{"compound": "amorphous Ga2O3", "system": "Ga atom (neighbours O at 1.90, 2.01, 2.01, 2.05 and 2.18 Å; H at 1.73 Å; nearest metal Ga at 2.96 Å; 1.73 Å from the defect) at an O vacancy holding one H (charge 0; as H on metal; the missing O was bonded to 3 Ga; nearest metals Ga at 2.2 Å, Ga at 2.4 Å, Ga at 2.6 Å, Ga at 3.1 Å and Ga at 3.3 Å)", "method": "LAK on r²SCAN geometries", "remark": "not checked against measurements; a learned potential made the glass; the isotropic part lacks core polarization; this form is never the stable one in HSE06", "isotropic ⁶⁹Ga hyperfine coupling [MHz]": 38.0, "principal ⁶⁹Ga hyperfine value (smallest in size) [MHz]": 35.5, "principal ⁶⁹Ga hyperfine value (middle in size) [MHz]": 35.7, "principal ⁶⁹Ga hyperfine value (largest in size) [MHz]": 42.9}